First-principles data

With r²SCAN, we obtain for a neutral N vacancy in Hf2Zr3Nb3N8 in Im-3m a change of the net moment by a vacancy of 0.00 μB.

With r²SCAN, we obtain for the neutral N vacancy (V_N) in calcium nitride in C2/m a change of the net moment by a vacancy of 1 μB.